When O₃ adsorbate on the Ti-terminated face of bare TiN(111) (coverage 1.08 per nm², reacted: split into 3 × O (on Ti), 2 O-O bonds opened) is calculated with rev-vdW-DF2, the shortest O-Ti bond length between adsorbate and surface is 1.93 Å.
When dicobalt hexacarbonyl tert-butylacetylene adsorbed on bare C54-TiSi2(001) (adsorbed without dissociation, 0.64/nm²) is calculated with optB88-vdW (remark: partly dissociated, with a bond stretched by over 18%; the thin slab distorts; the surface is metastable, as it has a lower form), the shortest O-Ti bond length between adsorbate and surface is 1.93 Å.
We ran vdW-DF2 on H2O adsorbed on bare Ti(0001) (coverage 0.84 per nm², intact) (remark: at best metastable, as a reacted form is lower in r2SCAN+rVV10) and found that its shortest O-Ti bond length between adsorbate and surface is 2.21 Å.